r²SCAN+rVV10 gives the band of the C-H stretch of CH bonded to two C and Ru (4 modes per cell) at the reacting site before the step O-H* + O-Ru(EtCp)* → (O)2Ru* + EtCpH (earlier: Ru(EtCp)(dmpd) binds at O-H and loses dmpd as Hdmpd; dmpd = 2,4-dimethylpentadienyl) on amorphous SiO2 with 4.1 OH per nm² (1.5 nm² cell) (remark: one small patch, and a learned potential made the glass) an average bond length for the stretching mode of 1.081 Å and a Cartesian interatomic force constant along the bond of 33.6 eV/Å².